With r2SCAN+rVV10, we obtain for N-covered Ru(0001) at a coverage of 5.3 N atoms/nm², starting from the clean surface (0.76 nm² cell) (remark: from a provisional projection) an initial mean ICOHP of intact Ru–Ru backbonds, surface Ru later bonded to 1 added N of -1.57 eV and a final-state average ICOHP of the unbroken back bonds to Ru of surface Ru atoms having 1 added N neighbours of -1.38 eV.
With r2SCAN+rVV10, we obtain for initially clean RuAl(110) after adsorption of 16.0 O atoms per nm² (1.00 nm² cell) (remark: a rebuilt layer, which a real surface needn't reach; from a provisional projection; r2SCAN+rVV10's magnetism here may be an artefact) a back-bond strength as mean ICOHP before modification, Al–Ru bonds that stay intact at surface Al bonding to 3 added O of -1.80 eV and a mean ICOHP of the intact Al–Ru back bonds after modification, for surface Al bonded to 3 added O of -1.47 eV.